[HSE06] HfZrO4 in Pc, W on Hf's site, an ordered alloy: net spin moment (charge +2) = 0 μB, net spin moment (charge +1) = 1 μB, net spin moment (charge 0) = 2 μB, net spin moment (charge -1) = 3 μB
[HSE06] diamond cubic Si, cobalt–aluminum defect pair (Co_{i}–Al_{Si}): net spin moment (charge 0) = 2 μB
[HSE06] alpha-GaN, cadmium–carbon defect pair (Cd_{Ga}–C_{N}): net spin moment (charge +2) = 0 μB, net spin moment (charge -1) = 1 μB, net spin moment (charge -2) = 0 μB
[HSE06] alpha-Al2O3, hydrogen–carbon defect pair (H_{i}–C_{Al}) (remark: the host may rearrange around C_Al–H_i(-3)): net spin moment (charge -3) = 1 μB
[HSE06] cubic Y2O3 in Ia-3, no. 206, hydrogen–fluorine defect pair (H_{i}–F_{O}): net spin moment (charge +2) = 0 μB, net spin moment (charge 0) = 0 μB, net spin moment (charge -1) = 1 μB, net spin moment (charge -2) = 0 μB
[HSE06] zincblende ZnTe, nitrogen–chlorine defect pair (N_{Te}–Cl_{Te}): net spin moment (charge 0) = 0 μB
[HSE06] 3C-SiC in F-43m, B on C's site next to a vacancy of C: net spin moment (charge +1) = 0 μB, net spin moment (charge 0) = 1 μB, net spin moment (charge -1) = 0 μB
[HSE06] monoclinic HfO2 in P21/c, no. 14, strontium–barium defect pair (Sr_{Hf}–Ba_{Hf}) (remark: the host may rearrange around Ba_Hf–Sr_Hf(0)): net spin moment (charge 0) = 0 μB
[HSE06] ZB InP, sulfur–beryllium defect pair (S_{P}–Be_{In}): net spin moment (charge 0) = 0 μB
[HSE06] C in Fd-3m, Be on C's site next to Mg on C's site: net spin moment (charge +1) = 1 μB, net spin moment (charge 0) = 2 μB, net spin moment (charge -1) = 1 μB, net spin moment (charge -2) = 0 μB
[HSE06] rhombohedral LaAlO3 in R-3c, Hf on Al's site next to N on O's site: net spin moment (charge +2) = 0 μB, net spin moment (charge 0) = 0 μB
[HSE06] bixbyite In2O3 in Ia-3, Mg on In's site next to a vacancy of O: net spin moment (charge +2) = 1 μB, net spin moment (charge +1) = 0 μB